compound & space group & system & theory & remark & result \\
\hline
orthorhombic CaMgNi2In4(010) & Amm2 & film 4.2 angstroms in thickness & DFT (r2SCAN) & - & surface energy 0.97 J/m² \\
trigonal ordered AlAs0.125Sb0.875 & P3m1 & Cd substitutional on Al (site 6 of 8), 1 in every 32 substituted & DFT (r2SCAN) & - & lattice constant a 4.313 Å; lattice constant c 28.54 Å; mean distance from the doped site to its 4 nearest neighbours 2.742 Å; change in volume per atom 0.404 % \\
tetragonal LaSc2Al3(110) & P4/mmm & film 9.8 angstroms in thickness & HSE12s+SOC & - & work function 3.13 eV \\
rhombohedral Y6BiO12 & R-3 & N substitutional on O (4-fold site), doped with 4.17% nitrogen & hybrid DFT (HSE06) & - & density of states within about 0.4 eV of the Fermi level 0.074 states/eV per atom \\
Zr2Ti2GeSi & P4mm & neutral Ti-on-Zr antisite (next to 1 Ge and 4 Si), 24-atom cell, from the pure elements & hybrid DFT (HSE06) & doubtful: it includes the strain energy of another functional's geometry & defect formation energy 0.80 eV \\
monoclinic Mg2RuIrZn2 & Pm & - & DFT (r2SCAN) & - & net moment 0.12 μB per atom \\
orthorhombic CaAuZnGa2 & Imm2 & - & WC & - & density of states within about 0.4 eV of the Fermi level 0.373 states/eV per atom \\
zinc-blende Si0.5Ge0.5 & F-43m & Na substitutional on Si, 1 in every 27 substituted & DFT (PBEsol) & doubtful & substitution energy 2.24 eV \\
monoclinic ordered Hf0.6Ti0.4SSe & Cm & - & BEEF-vdW & doubtful: it includes the strain energy of another functional's geometry & energy of formation -1.35 eV per atom \\
tetragonal YCo2Si2(100) & I4/mmm & film 9.6 angstroms in thickness & HISS & - & density of states within about 0.2 eV of the Fermi level 0.345 states/eV per atom \\
orthorhombic perovskite MgTiO3 & Pnma & - & DFT (r2SCAN) & - & hole mass (harmonic mean over directions) 0.744 m_e \\
orthorhombic ScPtZn & Cmcm & - & r²SCAN+SOC & - & density of states within about 0.4 eV of the Fermi level 0.450 states/eV per atom \\
triclinic Se2F & P1 & - & rVV10 & - & bulk modulus 21 GPa \\
rhombohedral CuHfNS(11-20) & R-3m & film 7.2 angstroms in thickness & HSE12 & - & calculated band gap 2.31 eV \\
orthorhombic MgGaNO(100) & Pca21 & film 11.2 angstroms in thickness & DFT (r2SCAN) & - & surface energy 1.68 J/m² \\
tetragonal CdIn2O4 & I41/amd & - & revPBE0 & - & calculated widest gap near the Fermi level 3.265 eV; calculated gap between filled and empty levels 3.265 eV \\
monoclinic Fe3Pt4Ni2(001) & C2/m & film 7.6 angstroms in thickness & hybrid DFT (HSE06) & - & density of states within about 0.2 eV of the Fermi level 0.287 states/eV per atom; spin polarisation near the Fermi level -19.06 %; largest spin moment on one atom 3.667 μB \\
tetragonal V4Al3(100) & I4/mmm & film 7.8 angstroms in thickness & DFT (PBEsol) & - & surface energy 2.52 J/m² \\
cubic Eu2Hf2O7 & Fd-3m & N substitutional on O (next to 4 Eu), 1 in every 28 substituted & hybrid DFT (HSE06) & - & net spin moment of the cell 47 μB; largest spin moment on one atom 5.974 μB \\
orthorhombic CuZn3Ga(100) & Cmcm & film 4.3 angstroms in thickness & hybrid DFT (HSE06) & - & calculated band gap 0.00 eV \\
Rb4AuICl2 & P2/m & neutral I vacancy, 32-atom cell & DFT (PBEsol) & - & calculated widest gap near the Fermi level 2.738 eV; calculated gap between filled and empty levels 0.240 eV \\
rock-salt YS & Fm-3m & Se substitutional on S, doped with 25% selenium & DFT (r2SCAN) & - & density of states within about 0.4 eV of the Fermi level 0.437 states/eV per atom \\
orthorhombic Ta5VN10 & Amm2 & - & rMS-RPBEl & - & calculated band gap 0.49 eV \\
cubic Co8N & Fm-3m & - & hybrid DFT (HSE06) & doubtful: the cells may be in different spin or electronic states, so their differences needn't come from the stated change & density of states within about 0.2 eV of the Fermi level 0.355 states/eV per atom; spin polarisation near the Fermi level -35.08 %; largest spin moment on one atom 2.002 μB \\
rhombohedral LaNiO3 & - & Te substitutional on Ni, doped with 25% tellurium & hybrid DFT (HSE06) & - & net spin moment of the cell 6 μB; largest spin moment on one atom 1.740 μB \\
TiNb2Ge2 & P4/mbm & neutral Ti vacancy, 30-atom cell & r²SCAN+rVV10 & - & density of states within about 0.4 eV of the Fermi level 0.430 states/eV per atom \\
tetragonal PtNi2Al3 & P4/mmm & - & DFT-LDA & - & density of states within about 0.4 eV of the Fermi level 0.396 states/eV per atom \\
PdCd & - & (110) film, around 11 Å in thickness & DFT-LDA & - & density of states within about 0.2 eV of the Fermi level 0.422 states/eV per atom \\
Nb2Pt2S7Br & P3m1 & middle pair & r²SCAN+D3(BJ) & - & interaction energy of the pair (negative for attraction) 1.014 eV \\
tetragonal Zr4CoGa(101) & P4/mcc & film 6.2 angstroms in thickness & vdW-DF-C09 & - & work function 3.27 eV \\
Ti4NbRu5 & P4/mmm & - & MACE-MPA-0 (machine-learned potential) & - & lowest optical phonon at the zone centre (negative if imaginary) 54.78 cm⁻¹ \\
Gd3TaO7 & C2221 & Se substituting for O (site 3 of 5), 1 in 28 & hybrid DFT (HSE06) & - & substitution energy 5.07 eV \\